clean α-Al2O3(0001), surface Al atom (bonded to 3 O, and to N of the adsorbate; 0.3 Å above the adsorbate-free surface's top heavy atom) beside intact adsorbed NMe3, adsorbate coverage of 0.73 per nm²
functional: r2SCAN ΔSCF on r2SCAN+rVV10 geometries
core-level Al 2p3/2 binding-energy shift (relative to the substrate's own line): -0.58 eV
initial-state part of the Al 2p3/2 shift (relative to the substrate's own line): -0.87 eV
final-state (screening) part of the Al 2p3/2 shift (relative to the substrate's own line): 0.29 eV

clean (110)-oriented NiAl surface, Al atom (bonded to 3 Cl, and to Ni of the surface) of intact adsorbed AlCl3, adsorbate coverage of 1.08 per nm²
functional: RPBE ΔSCF on r2SCAN+rVV10 geometries
remark: its lab check passed, but had no case like this
core-level Al 2p3/2 binding-energy shift (relative to the substrate's own line): 1.41 eV